Calculated properties

r2SCAN+rVV10 run on monoclinic Hg₂K₅Te₅(311) surface (space group No. 12) finished: ionization potential (IP) = 4.12 eV